SOGGA run on PdTe (space group No. 63) finished: density of states within about 0.4 eV of the Fermi energy = 0.500 states/eV per atom
HSE06 run on FrSr2F5 (space group No. 139) (remark: doubtful) finished: harmonic average of the effective mass of holes over crystal directions = 3.624 mₑ